{"formula": "Ta(110) + 3.3 F nm⁻² (terrace)", "case": "etch step *TaOF + *F → TaOF2(g) (the Ta is an adatom, and takes F from the terrace), 1.23 nm² cell", "xc": "r2SCAN+rVV10", "Ta-F separation at the saddle point (bond formed in the reaction) [Å]": 2.31, "Ta-F separation at the saddle point (bond broken in the reaction) [Å]": 3.53, "lower-bound estimate of the imaginary harmonic frequency at the transition state [cm-1]": 81}